{"compound": "α-aluminum oxide", "space_group": "R-3c", "system": "complex formed by a substitutional Cl impurity at the O site and a substitutional Ga impurity at the Al site, charge +2, spin 1/2, about C1 symmetry, nucleus: O with 3 Al at 1.86 to 2.01 Å, with the most spin", "method": "PBEsol on HSE06 geometries", "isotropic hyperfine interaction with the oxygen-17 nucleus [MHz]": -27.3, "anisotropic part b of the ¹⁷O hyperfine interaction (A∥ = a_iso + 2b) [MHz]": -71.1, "e²qQ/h for ¹⁷O [MHz]": -6.47, "atomic spin population (Voronoi partitioning) [electrons]": 0.455}
{"compound": "hafnia", "space_group": "Pca2_1", "system": "complex formed by a substitutional Ti impurity at the Hf site and a native O interstitial, charge -1, spin 1/2, about C1 symmetry, nucleus: O with 1 O at 2.02 Å and 3 Hf at 2.06 to 2.35 Å, part of the defect and with the most spin", "method": "DD-PBE0 on HSE06 geometries", "remark": "this charge is never the stable one; the electron may be partly the host's own", "isotropic hyperfine interaction with the oxygen-17 nucleus [MHz]": -58.5, "anisotropic part b of the ¹⁷O hyperfine interaction (A∥ = a_iso + 2b) [MHz]": -87.8, "e²qQ/h for ¹⁷O [MHz]": -7.67, "atomic spin population (Voronoi partitioning) [electrons]": 0.533}